{"compound": "Sc-Ir-Zn compound Sc5IrZn4", "space_group": "P4/mmm", "method": "MACE-MPA-0 (machine-learned potential)", "bulk modulus [GPa]": 74}
{"compound": "SrCuInSe3", "space_group": "P21/m", "method": "PET-MAD-S 1.6+D3(BJ) (machine-learned potential)", "bulk modulus [GPa]": 52}